Within PBE+D3(BJ), an isolated sheet of monoclinic HfSSe (No. 11) (N = 2 layers) is found to have an average nearest-neighbor distance of 2.575 Å, a thickness d from the bottommost to the topmost atom of 9.228 Å and a mean interlayer spacing ⟨d⟩ of 6.005 Å.
Within DFT-PBE, the (110) facet of cubic zinc telluride (ZnTe) (No. 216) (13.1 Å thin film) is found to have an average nearest-neighbor distance of 2.638 Å, a distance between the top and bottom atomic planes of the slab of 11.31 Å and a shortest interatomic contact of 2.614 Å.
Within DFT-PBE, the (001) facet of monoclinic Al4Ni3 (No. 12) (4.6 Å thin film) is found to have an average nearest-neighbor distance of 2.374 Å, a distance between the top and bottom atomic planes of the slab of 2.959 Å and a shortest interatomic contact of 2.362 Å.
The (100) facet of tetragonal PtK3O2 (No. 136) (12.5 Å thin film) was studied in DFT-PBE, where its average nearest-neighbor distance equals 2.279 Å, its distance between the top and bottom atomic planes of the slab equals 11.29 Å and its shortest interatomic contact equals 1.893 Å.
The (11-20) surface of TiTaC2 (R-3m) (6.2 Å film) was studied in DFT-PBEsol, where its average nearest-neighbor distance equals 2.077 Å, its distance between the top and bottom atomic planes of the slab equals 4.612 Å and its shortest interatomic contact equals 2.041 Å.
A sheet of MgCuClBr3 (Cm) (1 layer) was studied in PBE+D3(BJ), where its average nearest-neighbor distance equals 2.490 Å, its thickness d from the bottommost to the topmost atom equals 3.052 Å, its a equals 3.600 Å and its lattice parameter b equals 6.644 Å.
Within DFT-PBE, the (110) surface of fluorite-type Al2Cu (Fm-3m) (8.2 Å film) is found to have an average nearest-neighbor distance of 2.517 Å, a distance between the top and bottom atomic planes of the slab of 6.255 Å and a shortest interatomic contact of 2.509 Å.
Within DFT (r2SCAN), the (110) facet of zincblende scandium nitride (No. 216) (10.3 Å thin film) is found to have an average nearest-neighbor distance of 2.058 Å, a distance between the top and bottom atomic planes of the slab of 8.450 Å and a shortest interatomic contact of 2.014 Å.
The (10-10) facet of NiAs-type scandium monotelluride (No. 194) (14.0 Å thin film) was studied in DFT-PBEsol, where its average nearest-neighbor distance equals 2.863 Å, its distance between the top and bottom atomic planes of the slab equals 12.92 Å and its shortest interatomic contact equals 2.806 Å.
Within DFT-PBEsol, the (100) facet of tetragonal GaIn2As3 (No. 119) (8.4 Å thin film) is found to have an average nearest-neighbor distance of 2.539 Å, a distance between the top and bottom atomic planes of the slab of 6.928 Å and a shortest interatomic contact of 2.435 Å.
Within DFT-PBEsol, the (11-20) facet of rhombohedral Pb2SSe (No. 166) (8.5 Å thin film) is found to have an average nearest-neighbor distance of 2.758 Å, a distance between the top and bottom atomic planes of the slab of 6.296 Å and a shortest interatomic contact of 2.723 Å.
The (010) facet of orthorhombic Al2Ni3Be (No. 65) (18.0 Å thin film) was studied in DFT-PBE, where its average nearest-neighbor distance equals 2.356 Å, its distance between the top and bottom atomic planes of the slab equals 16.20 Å and its shortest interatomic contact equals 2.239 Å.
The (100) surface of Zr2Ti2NbN5 (C2/m) (13.4 Å film) was studied in DFT-PBEsol, where its average nearest-neighbor distance equals 2.078 Å, its distance between the top and bottom atomic planes of the slab equals 12.21 Å and its shortest interatomic contact equals 1.903 Å.
Within DFT-PBE, the (010) facet of monoclinic InScS3 (No. 8) (3.8 Å thin film) is found to have an average nearest-neighbor distance of 2.434 Å, a distance between the top and bottom atomic planes of the slab of 3.104 Å and a shortest interatomic contact of 2.356 Å.
Within rev-vdW-DF2, an isolated sheet of rhombohedral SnSb2S2Te2 (No. 160) (N = 2 layers) is found to have an average nearest-neighbor distance of 2.889 Å, a thickness d from the bottommost to the topmost atom of 23.44 Å and a mean interlayer spacing ⟨d⟩ of 13.19 Å.
The (010) facet of orthorhombic FeCo (No. 65) (11.9 Å thin film) was studied in DFT-PBEsol, where its average nearest-neighbor distance equals 2.390 Å, its distance between the top and bottom atomic planes of the slab equals 10.04 Å and its shortest interatomic contact equals 2.347 Å.